Within MACE-MPA-0 (machine-learned potential), Ru2MnMo2Ta (I4/mmm) is found to have a heat of formation of -0.01 eV/atom.

Al3N2P (Cmc2_1) was studied in hybrid DFT (HSE06), where its heat of formation equals -1.13 eV/atom.

Within DFT (r2SCAN), Ge5Si2C9 (Pm) (remark: doubtful: it includes the strain energy of another functional's geometry) is found to have a heat of formation of 0.76 eV/atom.

Within r2SCAN+D3(BJ), In2Bi2Te5S (Pm) is found to have a heat of formation of -0.36 eV/atom.

Within r2SCAN+rVV10, Al2In2SrBaTe8 (P422) (remark: doubtful: it includes the strain energy of another functional's geometry) is found to have a heat of formation of -0.97 eV/atom.

Within r2SCAN+SOC, Nb3Ta3Hf2C8 (C2/m) (remark: doubtful: it includes the strain energy of another functional's geometry) is found to have a heat of formation of -0.84 eV/atom.

Within MS-PBEl, NiSbTe (P2_13) (remark: doubtful: it includes the strain energy of another functional's geometry) is found to have a heat of formation of -0.25 eV/atom.

Within DFT (r2SCAN), Al3Ni4Co (Cmmm) (remark: doubtful: it includes the strain energy of another functional's geometry) is found to have a heat of formation of -0.49 eV/atom.